PtY2Si3 [P6/mmm], As(Si) defect, 1 in every 12 substituted by r2SCAN => near-Fermi-level density of states (DOS, window half-width ≈ 0.4 eV) 0.299 states/eV per atom
Al8Cu4La [Immm], La(Al)× defect (site 2 of 4), cell size N_atoms = 26 by PBEsol => near-Fermi-level density of states (DOS, window half-width ≈ 0.4 eV) 0.366 states/eV per atom
NiCu3O4 [Fmmm] by rev-vdW-DF2 => near-Fermi-level density of states (DOS, window half-width ≈ 0.4 eV) 0.580 states/eV per atom, spin polarization near E_F 0.89 %, largest atomic spin magnetic moment 0.276 Bohr magnetons
Ga2VNb3C2 [P3m1] by HSE06 => near-Fermi-level density of states (DOS, window half-width ≈ 0.4 eV) 0.346 states/eV per atom
ZrY5Sb6 [C2/m], V(Sb)× defect (site 2 of 2), cell size N_atoms = 36 by r2SCAN => near-Fermi-level density of states (DOS, window half-width ≈ 0.4 eV) 0.328 states/eV per atom
Zn4NiSc [Pmma], La(Sc) defect, 1 in every 4 substituted by WC => near-Fermi-level density of states (DOS, window half-width ≈ 0.4 eV) 0.511 states/eV per atom
Ag3Mg4 [R-3], V(Ag)× defect, cell size N_atoms = 28 by LDA (remark: doubtful) => near-Fermi-level density of states (DOS, window half-width ≈ 0.4 eV) 0.336 states/eV per atom
CaMo2O4 [Cmcm], neutral Mo vacancy, 42-atom cell by r²SCAN+D3(BJ) => near-Fermi-level density of states (DOS, window half-width ≈ 0.4 eV) 0.353 states/eV per atom
Zn8PtCa3 [R-3m] by r²SCAN+SOC => near-Fermi-level density of states (DOS, window half-width ≈ 0.4 eV) 0.399 states/eV per atom
ordered Cu2Si0.5Ge0.5 [Imma] by HSE06 => near-Fermi-level density of states (DOS, window half-width ≈ 0.4 eV) 0.251 states/eV per atom
Zr3O [R-3c], W(Zr) defect, 4.17% W doping by HSE06 => near-Fermi-level density of states (DOS, window half-width ≈ 0.4 eV) 0.405 states/eV per atom
Sn8Ge3Si5 [Pm] by r²SCAN+SOC => near-Fermi-level density of states (DOS, window half-width ≈ 0.4 eV) 0.092 states/eV per atom